Simulation summary

With PBE+D3(BJ)+SOC, we obtain for a sheet of LiCuBr2 in P-4m2 (2 layers) a conduction band minimum below the vacuum level of 3.3 eV.